DFT results

crystal  space group  method  elastic shear modulus [GPa]  Young's modulus E [GPa]  experiment
RaCaFe4O7  Cc, monoclinic  r²SCAN+U  34  91  -
LiBaN  Pnma  r2SCAN meta-GGA  11  31  -
Mg2ZnSe2S  Cmc21, orthorhombic  r2SCAN meta-GGA  21  57  -
Pt4Si  Pbcm, orthorhombic  r2SCAN meta-GGA  38  109  -
Fe  I-43m, cubic  r2SCAN meta-GGA  68  181  Fe (Im-3m): shear modulus 81 GPa (industrial pure iron); Fe (phase not stated): Young's modulus 205 GPa (polycrystal, average)
Ni5O4(AsO4)2  C2/m, monoclinic  r2SCAN meta-GGA  63  162  -
La3BeCrS7  P63, hexagonal  r2SCAN meta-GGA  32  82  -
ullmannite-type PdSbS  -  r2SCAN meta-GGA  37  98  -
MgMnCo4  F-43m, cubic  r2SCAN meta-GGA  56  149  -
SrAgTeF  P4/nmm, tetragonal  r2SCAN meta-GGA  23  60  -
ScPd6Bi  P4/mmm  r2SCAN meta-GGA  57  151  -
Th4NSe3  Cmmm, orthorhombic  r2SCAN meta-GGA  45  118  -
Hf2Ge  I4/mcm  r2SCAN meta-GGA  102  247  -
CaIn  I4/mmm  r²SCAN+rVV10  24.8  62  -
Th2C2As  C2/c, monoclinic  r2SCAN meta-GGA  53  136  -
VFeSb  F-43m, cubic  r2SCAN meta-GGA  44  108  -
NaSr2Ta3O9  P-3m1, trigonal  r2SCAN meta-GGA  102  262  -
Sc3In5  Cmmm, orthorhombic  r2SCAN meta-GGA  38  95  -
CrCoIr2  Pmmn  GGA-PBEsol  175  449  -
cubic ZrO2  Fm-3m, cubic  r2SCAN meta-GGA  116  302  Young's modulus 210 GPa (cubic); ZrO2 (monoclinic, P21/c): shear modulus 96.3 GPa (polycrystal, 298 K)
ordered Ba0.2Sr0.8O  C2/m, monoclinic  r²SCAN+rVV10  54  136  -
La2InGa2  P4/mbm, tetragonal  r2SCAN meta-GGA  31  79  -
SrIn2O4  Pnma  r2SCAN meta-GGA  72  185  -
SmHO  F-43m, cubic  r2SCAN meta-GGA  73  184  -